{"compound": "Zr5O2N", "space_group": "No. 15", "system": "face: (3 1 1)", "method": "r2SCAN meta-GGA", "γ_(311) for the most stable termination [J m⁻²]": 1.68, "work function of the most stable (311) termination [eV]": 3.65}